Relaxed structures from a DFT study of Ta on Al's site in YAl3N4 (Cm)

They can include metastable forms and reference structures, such as a clean host or a free molecule. Learned potentials proposed many of the starting structures, and made any amorphous part.

A periodic cell (Al26N36TaY9, charge -3, net moment 1 μB), relaxed in HSE06 with forces of up to 0.22 eV/Å left:
72
Lattice="0 -9.8123 0 9.1326 0 5.0285 -8.6343 -4.9061 5.0669" pbc="T T T"
N 0.109 -8.2 1.239
N 0.141 -4.991 1.177
N 0.152 -1.589 1.242
Al 1.803 -8.199 2.036
Al 1.833 -4.965 1.965
Al 1.824 -1.613 2.051
Al -1.354 -8.209 2.391
Al -1.285 -4.977 2.381
Al -1.297 -1.611 2.398
Al 4.528 -9.756 2.547
Al 4.463 -6.449 2.493
Al 4.527 -3.21 2.494
N -1.25 -3.292 3.259
N -1.225 -9.825 3.425
N -1.216 -6.609 3.373
N 4.595 -8.078 3.488
N 4.562 -4.81 3.522
N 4.56 -1.599 3.538
N 1.275 -5.034 3.73
N 1.257 -8.234 3.896
N 1.2 -1.669 3.865
N -4.63 -9.794 3.963
N 7.042 -9.755 4.042
N -4.501 -6.565 4.046
N 7.012 -6.417 4.035
N 7.147 -3.209 3.981
N -4.54 -3.286 4.055
Al 0.375 -3.428 4.342
Al 0.367 -9.859 4.434
Al 0.386 -6.579 4.376
Al -5.437 -11.456 4.541
Al -5.489 -8.154 4.5
Al 6.228 -8.127 4.476
Al 6.194 -4.822 4.547
Al 6.227 -1.567 4.504
Al -5.394 -4.936 4.607
Y -2.722 -9.637 5.031
Y -2.54 -12.985 5.135
Y 3.13 -8.187 5.072
Y 3.027 -1.774 5.144
Y -2.531 -6.36 5.156
Y 3.018 -4.865 5.15
N 1.126 -3.657 6.116
N -2.8 -11.225 6.377
N 3.335 -9.864 6.359
N 3.398 -6.552 6.408
N 3.707 -3.304 6.447
N -5.851 -11.473 6.499
N 6.089 -11.399 6.54
N -5.847 -8.175 6.489
N 5.984 -8.18 6.534
N -2.607 -8.053 6.459
N 0.18 -6.631 6.452
N 6.1 -4.943 6.548
N -2.675 -4.773 6.522
N 0.058 -9.814 6.565
N -5.823 -4.903 6.57
Ta -0.486 -4.419 6.891
Al 5.052 -9.83 7.115
Al -1.133 -11.431 7.225
Al -0.883 -8.141 7.165
Al 5.103 -6.536 7.173
Al 5.311 -3.278 7.219
Al 1.89 -9.85 7.522
Al 1.923 -6.565 7.518
Al 2.282 -3.356 7.609
N 2.128 -11.481 8.494
N 2.023 -8.2 8.495
N 2.179 -4.994 8.58
Y 0.433 -11.521 9.901
Y 0.433 -4.899 9.926
Y 0.472 -8.176 10.068

A periodic cell (Al26N36TaY9, net moment 2 μB), relaxed in HSE06:
72
Lattice="0 -9.8123 0 9.1326 0 5.0285 -8.6343 -4.9061 5.0669" pbc="T T T"
N 0.135 -8.172 1.322
N 0.135 -4.908 1.321
N 0.134 -1.643 1.321
Al 1.848 -8.183 2.053
Al 1.845 -4.907 2.059
Al 1.848 -1.63 2.053
Al -1.346 -8.178 2.437
Al -1.346 -4.909 2.432
Al -1.347 -1.64 2.436
N -1.227 -9.815 3.425
N 4.663 -8.157 3.442
N -1.24 -6.542 3.432
N 4.692 -4.909 3.422
N -1.24 -3.275 3.431
N 4.661 -1.661 3.442
N 1.281 -8.188 3.909
N 1.289 -4.906 3.93
N 1.281 -1.623 3.908
N -4.627 -9.812 3.97
N -4.627 -6.532 3.986
N -4.626 -3.279 3.986
N 7.05 -9.813 4.081
Al 0.39 -9.812 4.425
Al 0.4 -6.56 4.392
Al 0.4 -3.252 4.391
Al -5.511 -11.444 4.494
Al -5.512 -8.181 4.494
Al 6.262 -8.156 4.505
Al -5.54 -4.906 4.473
Al 6.304 -4.907 4.45
Al 6.262 -1.658 4.505
Y 3.172 -11.455 5.044
Y -2.705 -9.814 5.039
Y 3.173 -8.174 5.043
Y 3.209 -4.908 5.044
Y 9.089 -0.001 5.004
Y -2.696 -6.513 5.081
Y -2.694 -3.303 5.082
N -2.571 -11.456 6.384
N 3.354 -9.814 6.371
N -2.571 -8.172 6.384
N 0.188 -6.652 6.425
N 3.377 -6.544 6.379
N 3.378 -3.272 6.38
N 0.188 -3.159 6.422
N -5.821 -11.447 6.511
N 0.104 -9.812 6.508
N -5.821 -8.18 6.51
N 6.008 -8.162 6.526
N -5.809 -4.907 6.507
N -2.512 -4.909 6.507
N 6.022 -4.908 6.496
N 6.008 -1.651 6.525
Al -0.864 -11.413 7.128
Al 5.055 -9.812 7.126
Al -0.865 -8.211 7.129
Al 5.068 -6.539 7.139
Al 5.069 -3.275 7.139
Ta -0.61 -4.904 7.249
Al -4.059 -11.447 7.503
Al 1.892 -9.815 7.499
Al -4.06 -8.184 7.503
Al 1.923 -6.584 7.509
Al 1.922 -3.233 7.509
Al -4.053 -4.91 7.561
N 1.98 -4.909 8.427
N 2.018 -11.434 8.494
N 2.017 -8.196 8.493
N -1.447 -11.448 9.001
N -1.448 -8.177 9.002
Y 0.49 -11.455 10.069
Y 0.49 -8.173 10.07

A periodic cell (Al26N36TaY9, charge -2), relaxed in HSE06:
72
Lattice="0 -9.8123 0 9.1326 0 5.0285 -8.6343 -4.9061 5.0669" pbc="T T T"
N 0.145 -8.178 1.234
N 0.12 -4.797 1.171
N 0.13 -1.598 1.231
Al 1.836 -4.795 1.93
Al 1.829 -8.143 2.016
Al 1.838 -1.571 1.993
Al -1.341 -8.141 2.345
Al -1.343 -4.829 2.32
Al -1.346 -1.583 2.367
N -1.245 -6.478 3.221
N -1.224 -9.754 3.381
N 4.626 -8.148 3.424
N -1.257 -3.198 3.366
N 4.636 -1.64 3.434
N 4.562 -4.945 3.474
N 1.281 -4.712 3.702
N 1.254 -11.333 3.857
N 1.251 -8.073 3.878
N 7.156 -6.55 3.946
N -4.557 -9.829 3.963
N 7.019 -9.793 4.04
N -4.565 -6.506 4.009
N -4.587 -3.247 3.967
N 6.975 -3.375 4.07
Al 0.343 -6.3 4.318
Al 0.383 -3.175 4.321
Al 0.384 -9.708 4.376
Al -5.491 -11.437 4.466
Al -5.418 -8.173 4.526
Al 6.244 -8.172 4.469
Al 6.174 -4.965 4.533
Al -5.474 -4.877 4.504
Al 6.239 -1.635 4.485
Y -2.655 -9.818 5.043
Y 3.142 -8.15 5.036
Y -2.563 -6.546 5.021
Y 3.139 -1.649 5.006
Y 2.993 -4.956 5.103
Y -2.666 -3.314 5.052
N 3.351 -9.823 6.334
N 3.378 -3.274 6.343
N 0.17 -12.946 6.402
N -2.605 -11.465 6.388
N -5.849 -11.404 6.449
N -2.606 -8.186 6.409
N 3.414 -6.588 6.427
N -2.535 -4.943 6.444
N 5.997 -8.166 6.502
N -5.778 -8.118 6.484
N -5.788 -4.863 6.506
N 5.988 -4.902 6.519
N 5.994 -1.622 6.51
N 0.067 -9.772 6.563
Ta -0.529 -5.131 6.949
Al -0.891 -11.432 7.137
Al 5.058 -9.8 7.104
Al 5.065 -3.263 7.111
Al 5.098 -6.535 7.162
Al -1.007 -8.262 7.331
Al -4.115 -11.434 7.494
Al 1.923 -9.805 7.51
Al -4.085 -8.19 7.542
Al -4.032 -4.902 7.541
Al 1.928 -3.252 7.477
Al 1.985 -6.581 7.617
N 0.074 -6.784 7.739
N 2.032 -11.449 8.46
N 2.186 -8.259 8.541
N 2.081 -4.861 8.477
Y 0.441 -8.071 9.873
Y 0.413 -4.884 9.925
Y 0.491 -11.41 10.035

A periodic cell (Al26N36TaY9, charge -1, net moment 3 μB), relaxed in HSE06:
72
Lattice="0 -9.8123 0 9.1326 0 5.0285 -8.6343 -4.9061 5.0669" pbc="T T T"
N 0.13 -8.189 1.292
N 0.156 -4.907 1.307
N 0.131 -1.625 1.29
Al 1.828 -8.185 2.052
Al 1.862 -4.906 2.055
Al 1.829 -1.627 2.05
Al -1.345 -8.189 2.417
Al -1.328 -4.908 2.425
Al -1.344 -1.628 2.416
Al 4.495 -9.817 2.532
N -1.236 -9.814 3.421
N -1.225 -6.561 3.374
N 4.701 -4.91 3.408
N -1.227 -3.254 3.374
N 4.627 -8.144 3.477
N 4.625 -1.676 3.48
N 1.262 -8.184 3.895
N 1.323 -4.905 3.915
N 1.261 -1.624 3.893
N -4.622 -9.812 3.974
N -4.584 -6.531 4.001
N -4.582 -3.281 4.003
N 7.035 -9.812 4.097
Al 0.384 -9.811 4.411
Al 0.379 -6.523 4.413
Al 6.308 -4.907 4.445
Al 0.38 -3.286 4.411
Al -5.491 -11.456 4.502
Al -5.49 -8.169 4.502
Al 6.249 -8.162 4.508
Al -5.503 -4.907 4.49
Al 6.248 -1.652 4.51
Y -2.701 -9.815 5.047
Y 3.229 -4.907 5.045
Y 3.127 -11.469 5.067
Y 3.131 -8.162 5.064
Y -2.626 -6.476 5.084
Y -2.623 -3.345 5.085
N 0.215 -12.92 6.408
N -2.562 -11.472 6.382
N 3.351 -9.814 6.377
N -2.563 -8.16 6.383
N 0.211 -6.701 6.413
N 3.386 -6.535 6.396
N 3.388 -3.282 6.399
N -5.815 -11.454 6.508
N 0.11 -9.812 6.516
N -5.815 -8.173 6.507
N 6.001 -8.166 6.527
N -5.834 -4.907 6.523
N 6.029 -4.907 6.486
N 6.003 -1.646 6.527
N -2.637 -4.913 6.585
Al -0.85 -11.42 7.126
Al 5.054 -9.813 7.126
Al -0.851 -8.205 7.127
Al 5.082 -6.539 7.149
Ta -0.716 -4.902 7.166
Al 5.083 -3.275 7.151
Al -4.055 -11.459 7.502
Al 1.899 -9.815 7.516
Al -4.056 -8.173 7.503
Al 1.912 -6.572 7.51
Al 1.911 -3.246 7.511
N 2.033 -4.91 8.446
N 2.033 -11.441 8.503
N 2.032 -8.188 8.502
N -1.451 -11.449 9.003
N -1.451 -8.176 9.004
Y 0.45 -4.907 10.012
Y 0.489 -11.456 10.064
Y 0.49 -8.17 10.064

A periodic cell (Al26N36TaY9, charge -1, net moment 1 μB), relaxed in HSE06:
72
Lattice="0 -9.8123 0 9.1326 0 5.0285 -8.6343 -4.9061 5.0669" pbc="T T T"
N 0.128 -8.205 1.275
N 0.158 -4.909 1.304
N 0.124 -1.61 1.276
Al 1.822 -8.193 2.046
Al 1.866 -4.907 2.048
Al 1.821 -1.62 2.046
Al -1.346 -8.189 2.41
Al -1.338 -4.91 2.402
Al -1.348 -1.628 2.41
Al 4.489 -9.816 2.56
N -1.241 -9.815 3.418
N -1.232 -6.557 3.355
N 4.703 -4.909 3.398
N -1.236 -3.262 3.357
N 4.604 -8.126 3.491
N 4.601 -1.692 3.492
N 1.246 -8.18 3.894
N 1.332 -4.905 3.911
N 1.244 -1.631 3.892
N -4.612 -9.812 3.975
N -4.572 -6.53 4.011
N -4.574 -3.283 4.01
N 6.983 -9.815 4.054
Al 0.375 -9.812 4.407
Al 0.372 -6.515 4.386
Al 6.308 -4.907 4.439
Al 0.371 -3.298 4.386
Al -5.477 -11.457 4.507
Al -5.477 -8.169 4.506
Al 6.232 -8.166 4.498
Al -5.488 -4.907 4.52
Al 6.23 -1.649 4.5
Y 3.244 -4.908 5.046
Y 3.108 -11.473 5.077
Y -2.696 -9.814 5.052
Y 3.112 -8.157 5.074
Y -2.607 -6.454 5.1
Y -2.608 -3.361 5.101
N 0.237 -12.946 6.433
N -2.559 -11.477 6.384
N 3.354 -9.814 6.377
N -2.561 -8.15 6.384
N 0.232 -6.674 6.436
N 3.392 -6.532 6.403
N 3.393 -3.286 6.404
N -5.819 -11.455 6.503
N 0.112 -9.812 6.524
N -5.821 -8.172 6.502
N 6.002 -8.169 6.526
N -5.835 -4.907 6.543
N 6.024 -4.908 6.477
N 6.003 -1.645 6.525
N -2.666 -4.909 6.608
Al -0.852 -11.42 7.136
Al 5.059 -9.813 7.122
Al -0.854 -8.203 7.137
Ta -0.663 -4.9 7.085
Al 5.089 -6.542 7.156
Al 5.09 -3.274 7.156
Al -4.061 -11.459 7.5
Al 1.911 -9.814 7.525
Al -4.064 -8.17 7.5
Al 1.941 -6.566 7.538
Al 1.942 -3.251 7.54
N 2.048 -11.437 8.509
N 2.046 -8.19 8.508
N 2.048 -4.91 8.475
N -1.45 -11.452 9.003
N -1.449 -8.173 9.004
Y 0.396 -4.907 9.973
Y 0.497 -11.46 10.061
Y 0.497 -8.168 10.063

A periodic cell (Al26N36TaY9, charge +2), relaxed in DD-RSH-CAM:
72
Lattice="0 -9.8123 0 9.1326 0 5.0285 -8.6343 -4.9061 5.0669" pbc="T T T"
Y -0.013 -6.538 0.014
Y 0.028 -9.819 0.07
N 0.131 -4.884 1.325
N 0.141 -1.67 1.342
N 0.144 -8.166 1.354
Al 1.827 -8.146 2.119
Al 1.814 -4.915 2.099
Al 1.83 -1.66 2.11
Al -1.343 -8.201 2.444
Al -1.343 -4.885 2.43
Al -1.343 -1.642 2.445
Al 4.505 -9.796 2.513
N -1.215 -9.827 3.425
N -1.334 -6.547 3.381
N -1.243 -3.262 3.447
N 4.691 -1.625 3.443
N 4.677 -8.184 3.483
N 4.664 -4.913 3.48
N -4.647 -13.065 3.988
N -4.605 -9.847 3.999
N 1.242 -8.16 3.965
N -4.766 -6.529 3.973
N 7.185 -6.546 3.963
N 1.215 -4.925 3.952
N 1.282 -1.635 3.965
Al 0.289 -6.556 4.373
Al 0.386 -3.261 4.39
Al -5.534 -11.436 4.52
Al 0.382 -9.811 4.455
Al 6.275 -8.144 4.504
Al 6.286 -4.902 4.464
Al 6.271 -1.692 4.497
Al -5.493 -8.297 4.642
Al -5.515 -4.807 4.624
Y -2.731 -13.041 5.033
Y -2.685 -9.843 5.048
Y 3.2 -11.452 5.066
Y 3.153 -8.162 5.083
Y -2.754 -6.539 5.063
Y 3.14 -4.932 5.063
N -0.291 -6.564 6.278
N -2.588 -11.461 6.424
N 3.345 -9.81 6.398
N -2.689 -8.199 6.364
N 3.513 -6.539 6.383
N -2.614 -4.854 6.442
N 3.362 -3.292 6.388
N 0.068 -9.798 6.54
N 6.056 -8.208 6.493
N 6.061 -4.878 6.495
N 0.088 -3.265 6.512
N 6.01 -1.646 6.498
N -5.836 -11.445 6.552
N -5.837 -8.197 6.589
N -5.838 -4.892 6.572
Al 5.048 -9.821 7.137
Al -0.983 -8.218 7.105
Al 5.221 -6.534 7.067
Ta -0.844 -4.932 7.141
Al 5.062 -3.283 7.124
Al -0.899 -11.398 7.175
Al -4.067 -11.444 7.542
Al 1.89 -9.805 7.527
Al -4.092 -8.199 7.546
Al 1.98 -3.259 7.572
Al 2.658 -6.56 7.949
N 1.995 -11.443 8.51
N 2.095 -8.215 8.571
N 2.028 -4.895 8.554
N -1.464 -8.179 8.978
N -1.426 -4.941 9.03
Y 0.482 -8.175 10.05

A periodic cell (Al26N36TaY9, charge +1, net moment 1 μB), relaxed in DD-RSH-CAM:
72
Lattice="0 -9.8123 0 9.1326 0 5.0285 -8.6343 -4.9061 5.0669" pbc="T T T"
Y -0.01 -6.542 0.015
N 0.137 -8.199 1.319
N 0.137 -4.876 1.313
N 0.127 -1.65 1.317
Al 1.818 -8.17 2.099
Al 1.819 -4.91 2.09
Al 1.815 -1.643 2.097
Al -1.347 -8.206 2.421
Al -1.339 -4.875 2.418
Al -1.346 -1.635 2.441
Al 4.498 -9.827 2.544
N -1.329 -6.543 3.336
N -1.224 -9.817 3.428
N -1.237 -3.256 3.439
N 4.628 -8.177 3.493
N 4.662 -4.927 3.478
N 4.645 -1.666 3.486
N 1.234 -8.162 3.938
N 1.234 -4.92 3.946
N -4.606 -13.056 4.018
N -4.602 -9.836 4.005
N 7.107 -9.801 3.967
N -4.749 -6.524 3.981
N 7.186 -6.541 3.971
N 1.266 -1.628 3.951
Al 0.286 -6.552 4.338
Al 0.374 -9.804 4.444
Al 0.384 -3.261 4.404
Al -5.515 -11.437 4.529
Al 6.25 -8.161 4.488
Al 6.289 -4.897 4.458
Al 6.255 -1.652 4.49
Al -5.48 -8.284 4.646
Al -5.497 -4.798 4.648
Y 9.093 -0.019 5.013
Y 3.164 -11.445 5.09
Y -2.687 -9.887 5.058
Y 3.126 -8.14 5.093
Y -2.722 -6.561 5.068
Y 3.153 -4.913 5.074
Y -2.683 -3.312 5.089
N -0.29 -6.611 6.201
N -2.575 -11.503 6.44
N 3.346 -9.79 6.402
N -2.699 -8.236 6.366
N 3.516 -6.52 6.393
N 3.38 -3.279 6.409
N -5.839 -11.447 6.544
N 0.078 -9.797 6.543
N 6.043 -8.198 6.504
N -2.681 -4.945 6.491
N 6.063 -4.863 6.493
N 0.178 -3.221 6.538
N 6.011 -1.631 6.516
N -5.845 -14.71 6.588
N -5.841 -8.19 6.588
Al 5.051 -9.806 7.141
Al -0.983 -8.218 7.095
Al 5.228 -6.526 7.076
Ta -0.778 -4.961 7.072
Al 5.077 -3.263 7.145
Al -0.876 -11.413 7.181
Al -4.073 -11.461 7.546
Al 1.9 -9.794 7.542
Al -4.097 -8.205 7.555
Al 1.975 -3.243 7.573
Al 2.671 -6.538 7.965
N 2.015 -11.427 8.525
N 2.106 -8.198 8.575
N 2.065 -4.873 8.568
N -1.471 -8.162 8.973
Y 0.477 -8.166 10.037

A periodic cell (Al26N36TaY9), relaxed in DD-RSH-CAM with forces of up to 0.10 eV/Å left:
72
Lattice="0 -9.8123 0 9.1326 0 5.0285 -8.6343 -4.9061 5.0669" pbc="T T T"
Y -0.001 -6.549 0.01
N 0.132 -8.235 1.275
N 0.149 -4.873 1.299
N 0.115 -1.619 1.269
N 2.787 -9.809 1.558
Al 1.803 -8.194 2.085
Al 1.829 -4.912 2.082
Al 1.791 -1.631 2.083
Al -1.346 -8.216 2.394
Al -1.341 -4.873 2.393
Al -1.351 -1.619 2.409
Al 4.472 -9.833 2.597
N -1.32 -6.551 3.284
N -1.235 -9.814 3.423
N -1.249 -3.24 3.375
N 4.584 -8.151 3.527
N 4.663 -4.928 3.465
N 4.588 -1.696 3.528
N 1.212 -8.168 3.918
N 1.255 -4.927 3.933
N 1.225 -1.645 3.936
N -4.572 -13.055 4.036
N -4.59 -9.838 4.008
N 7.02 -9.795 3.959
N -4.715 -6.535 3.992
N 7.182 -6.536 3.981
Al 0.271 -6.541 4.321
Al 0.36 -9.809 4.427
Al 0.342 -3.303 4.386
Al -5.488 -11.444 4.545
Al 6.225 -8.172 4.487
Al 6.287 -4.892 4.452
Al 6.222 -1.63 4.483
Al -5.454 -8.282 4.656
Al -5.449 -4.799 4.7
Y 3.104 -11.456 5.115
Y -2.681 -9.898 5.065
Y 3.083 -8.127 5.113
Y -2.675 -6.532 5.075
Y 3.174 -4.906 5.078
Y -2.629 -3.358 5.108
N -0.276 -6.619 6.18
N -2.561 -11.521 6.449
N 3.345 -9.786 6.404
N -2.707 -8.23 6.365
N 3.527 -6.509 6.406
N 3.397 -3.284 6.429
N -5.841 -11.455 6.54
N 6.036 -8.2 6.509
N -2.762 -4.964 6.545
N 6.063 -4.863 6.48
N 6.005 -1.624 6.518
N 0.239 -13.012 6.601
N 0.077 -9.791 6.559
N -5.848 -8.19 6.581
Ta -0.763 -4.928 6.965
Al 5.055 -9.806 7.136
Al -0.988 -8.201 7.096
Al 5.247 -6.529 7.083
Al -0.864 -11.417 7.199
Al 5.096 -3.257 7.161
Al -4.076 -11.472 7.548
Al 1.919 -9.79 7.564
Al -4.11 -8.197 7.555
Al 2.008 -3.254 7.617
Al 2.712 -6.519 7.995
N 2.046 -11.418 8.544
N 2.132 -8.19 8.583
N 2.154 -4.863 8.622
N -1.482 -8.151 8.973
Y 0.481 -8.159 10.022
Y 0.409 -4.926 9.97

A periodic cell (Al26N36TaY9, charge -1, net moment 1 μB), relaxed in DD-RSH-CAM with forces of up to 0.13 eV/Å left:
72
Lattice="0 -9.8123 0 9.1326 0 5.0285 -8.6343 -4.9061 5.0669" pbc="T T T"
N 0.138 -8.177 1.25
N 0.127 -4.787 1.203
N 0.129 -1.593 1.247
Al 1.821 -8.14 2.027
Al 1.847 -4.803 1.954
Al 1.829 -1.581 2.015
Al -1.372 -8.156 2.328
Al -1.377 -4.825 2.299
Al -1.341 -1.592 2.384
N -1.293 -6.485 3.164
N -1.235 -9.756 3.381
N 4.629 -8.147 3.429
N 4.631 -4.932 3.428
N -1.25 -3.218 3.371
N 4.637 -1.636 3.449
N 1.313 -4.767 3.755
N 1.239 -11.359 3.876
N 1.233 -8.065 3.896
N -4.552 -9.83 3.973
N 7.04 -9.804 4.019
N -4.601 -6.509 3.983
N 7.026 -3.341 4.033
N -4.592 -3.245 3.965
Al 0.281 -6.326 4.218
Al 0.38 -3.22 4.347
Al 0.371 -9.721 4.38
Al -5.489 -11.433 4.475
Al -5.42 -8.191 4.549
Al 6.243 -8.173 4.461
Al -5.477 -4.866 4.52
Al 6.223 -4.944 4.492
Al 6.229 -1.637 4.5
Y 3.128 -11.447 5.017
Y 3.133 -8.152 5.038
Y -2.59 -6.537 4.985
Y 3.111 -4.925 5.036
Y -2.676 -3.308 5.04
Y -2.65 -9.811 5.056
N 3.342 -9.813 6.349
N 3.366 -3.271 6.341
N -2.58 -11.476 6.381
N -2.573 -8.152 6.392
N 3.344 -6.55 6.404
N -2.592 -4.947 6.442
N 0.172 -3.187 6.442
N -5.844 -11.409 6.463
N 5.964 -8.167 6.48
N -5.77 -8.122 6.505
N -5.808 -4.866 6.525
N 5.961 -4.892 6.479
N 5.993 -1.622 6.511
N 0.076 -9.788 6.562
Ta -0.656 -5.098 7
Al -0.876 -11.439 7.145
Al 5.047 -9.802 7.111
Al 5.062 -6.528 7.132
Al 5.051 -3.255 7.106
Al -0.957 -8.249 7.292
Al -4.089 -11.443 7.484
Al 1.926 -9.809 7.524
Al -4.054 -8.166 7.524
Al -4.075 -4.9 7.546
Al 1.953 -3.249 7.507
N 0.162 -6.748 7.56
Al 2.053 -6.595 7.712
N 2.035 -11.447 8.477
N 2.088 -4.853 8.509
N 2.181 -8.273 8.58
N -1.459 -11.461 9.015
Y 0.451 -8.075 9.909
Y 0.429 -4.878 9.96
Y 0.501 -11.404 10.058

A periodic cell (Al26N36TaY9, charge -2, net moment 2 μB), relaxed in DD-RSH-CAM with forces of up to 0.15 eV/Å left:
72
Lattice="0 -9.8123 0 9.1326 0 5.0285 -8.6343 -4.9061 5.0669" pbc="T T T"
N 0.131 -8.205 1.221
N 0.131 -4.803 1.188
N 0.13 -1.6 1.219
Al 1.808 -8.159 2.016
Al 1.839 -4.808 1.953
Al 1.817 -1.587 2.005
Al -1.365 -8.16 2.316
Al -1.363 -4.83 2.297
Al -1.334 -1.587 2.364
N -1.282 -6.494 3.154
N -1.243 -3.204 3.329
N -1.233 -9.757 3.372
N 4.612 -8.144 3.439
N 4.612 -4.946 3.438
N 4.613 -1.647 3.469
N 1.306 -4.771 3.751
N 1.229 -11.363 3.862
N 1.237 -8.079 3.876
N -4.537 -9.828 3.976
N 7.015 -9.79 4.013
N -4.599 -6.511 3.988
N 6.991 -3.345 4.03
N -4.555 -3.241 3.975
Al 0.267 -6.328 4.255
Al 0.374 -9.721 4.365
Al 0.358 -3.236 4.357
Al -5.467 -11.436 4.478
Al 6.238 -8.172 4.455
Al -5.452 -4.855 4.534
Al 6.213 -4.95 4.493
Al 6.225 -1.63 4.49
Al -5.41 -8.191 4.558
Y 3.104 -11.449 5.026
Y 3.12 -8.144 5.043
Y -2.578 -6.524 4.988
Y -2.636 -9.819 5.061
Y 3.092 -4.926 5.051
Y -2.619 -3.335 5.052
N 3.348 -9.809 6.348
N 3.382 -3.268 6.347
N 0.208 -12.95 6.44
N -2.577 -11.481 6.39
N -2.592 -8.159 6.395
N 3.342 -6.549 6.417
N -5.847 -11.416 6.457
N 5.962 -8.162 6.483
N -5.772 -8.128 6.511
N -2.651 -4.96 6.463
N -5.814 -4.872 6.531
N 5.964 -4.896 6.482
N 5.996 -1.614 6.507
N 0.082 -9.762 6.562
Ta -0.664 -5.113 6.898
Al -0.866 -11.428 7.143
Al 5.054 -9.801 7.109
Al 5.062 -6.528 7.139
Al 5.069 -3.251 7.112
Al -0.957 -8.19 7.287
Al -4.096 -11.451 7.482
Al 1.937 -9.8 7.531
Al -4.06 -8.174 7.536
Al 1.957 -3.236 7.505
Al -4.099 -4.91 7.562
N 0.163 -6.721 7.723
Al 2.047 -6.58 7.735
N 2.058 -11.437 8.479
N 2.126 -4.825 8.518
N 2.201 -8.276 8.586
N -1.458 -11.456 9.015
Y 0.434 -8.082 9.874
Y 0.412 -4.908 9.897
Y 0.51 -11.417 10.049

A periodic cell (Al26N36TaY9, charge -3, net moment 1 μB), relaxed in DD-RSH-CAM with forces of up to 0.39 eV/Å left:
72
Lattice="0 -9.8123 0 9.1326 0 5.0285 -8.6343 -4.9061 5.0669" pbc="T T T"
N 0.109 -8.196 1.236
N 0.138 -4.984 1.176
N 0.149 -1.589 1.242
Al 1.8 -8.199 2.032
Al 1.827 -4.964 1.966
Al 1.819 -1.611 2.051
Al -1.351 -8.204 2.389
Al -1.287 -4.968 2.38
Al -1.298 -1.61 2.397
Al 4.537 -9.757 2.539
Al 4.463 -6.45 2.49
Al 4.534 -3.213 2.496
N -1.24 -3.286 3.261
N -1.223 -9.822 3.422
N -1.214 -6.604 3.367
N 4.598 -8.081 3.486
N 4.564 -4.812 3.524
N 4.569 -1.598 3.535
N 1.277 -5.03 3.729
N 1.26 -8.23 3.892
N 1.207 -1.666 3.868
N -4.629 -9.794 3.966
N -4.507 -6.565 4.045
N 7.014 -6.418 4.037
N 7.146 -3.211 3.981
N 7.04 -9.755 4.067
N -4.543 -3.284 4.055
Al 0.378 -3.426 4.338
Al 0.367 -9.855 4.422
Al 0.384 -6.575 4.367
Al -5.44 -11.456 4.537
Al -5.489 -8.154 4.502
Al 6.227 -8.128 4.476
Al 6.194 -4.827 4.546
Al 6.229 -1.568 4.505
Al -5.395 -4.934 4.606
Y -2.719 -9.649 5.033
Y -2.538 -12.992 5.129
Y 3.13 -8.183 5.072
Y -2.537 -6.37 5.149
Y 3.016 -4.863 5.147
Y 3.038 -1.766 5.136
N 1.117 -3.67 6.112
N -2.799 -11.235 6.381
N 3.335 -9.86 6.359
N 3.396 -6.548 6.406
N 3.694 -3.3 6.445
N -5.854 -11.469 6.499
N 6.083 -11.403 6.548
N -5.847 -8.173 6.492
N 5.981 -8.176 6.542
N -2.607 -8.062 6.455
N 0.185 -6.641 6.454
N -2.678 -4.779 6.508
N 0.056 -9.814 6.57
N -5.826 -4.903 6.573
N 6.094 -4.935 6.552
Ta -0.467 -4.449 6.911
Al 5.049 -9.828 7.119
Al -1.138 -11.428 7.231
Al -0.884 -8.146 7.163
Al 5.098 -6.533 7.174
Al 5.292 -3.277 7.217
Al 1.895 -9.848 7.524
Al 1.931 -6.566 7.522
Al 2.274 -3.356 7.603
N 2.127 -11.481 8.495
N 2.029 -8.199 8.499
N 2.183 -4.989 8.58
Y 0.435 -11.514 9.906
Y 0.436 -4.899 9.93
Y 0.473 -8.173 10.063

A periodic cell (Al26N36TaY9, charge -4), relaxed in DD-RSH-CAM with forces of up to 0.19 eV/Å left:
72
Lattice="0 -9.8123 0 9.1326 0 5.0285 -8.6343 -4.9061 5.0669" pbc="T T T"
N 0.105 -8.197 1.214
N 0.134 -5.002 1.152
N 0.149 -1.572 1.228
Al 1.792 -8.203 2.019
Al 1.812 -4.975 1.963
Al 1.809 -1.604 2.05
Al -1.344 -8.202 2.381
Al -1.285 -4.976 2.361
Al -1.296 -1.609 2.384
Al 4.469 -6.447 2.5
Al 4.521 -3.209 2.494
Al 4.541 -9.753 2.552
N -1.259 -3.292 3.221
N -1.223 -9.822 3.42
N -1.214 -6.605 3.364
N 4.587 -8.077 3.5
N 4.554 -4.8 3.522
N 4.551 -1.606 3.542
N 1.273 -5.039 3.725
N 1.252 -8.238 3.875
N 1.201 -1.668 3.865
N -4.604 -9.783 3.975
N 6.978 -6.41 4.046
N 7.149 -3.212 3.99
N 6.988 -9.776 4.095
N -4.486 -6.559 4.057
N -4.548 -3.283 4.064
Al 0.368 -9.863 4.421
Al 0.385 -6.578 4.37
Al 0.334 -3.433 4.376
Al -5.424 -11.449 4.544
Al -5.476 -8.147 4.504
Al 6.224 -8.128 4.48
Al 6.184 -4.822 4.548
Al 6.212 -1.582 4.52
Al -5.391 -4.933 4.61
Y -2.698 -9.649 5.05
Y -2.529 -12.981 5.12
Y 3.112 -8.178 5.071
Y -2.506 -6.359 5.168
Y 3.017 -4.854 5.156
Y 3.021 -1.774 5.153
N 1.174 -3.694 6.097
N -2.794 -11.238 6.392
N 3.344 -9.851 6.354
N 0.204 -6.683 6.435
N 3.4 -6.548 6.408
N -5.847 -11.47 6.503
N -5.855 -8.172 6.487
N -2.607 -8.056 6.466
N -2.683 -4.757 6.511
N 3.701 -3.294 6.462
N 6.075 -11.401 6.557
N 0.07 -9.816 6.57
N 5.982 -8.172 6.553
N -5.82 -4.903 6.579
N 6.085 -4.94 6.553
Ta -0.449 -4.387 6.891
Al 5.056 -9.821 7.122
Al -1.118 -11.497 7.237
Al -0.875 -8.155 7.164
Al 5.099 -6.533 7.181
Al 5.299 -3.278 7.234
Al 1.908 -9.835 7.526
Al 1.921 -6.56 7.512
Al 2.25 -3.348 7.621
N 2.165 -11.448 8.497
N 2.041 -8.192 8.501
N 2.193 -5.005 8.583
Y 0.425 -11.537 9.843
Y 0.402 -4.89 9.878
Y 0.481 -8.172 10.067
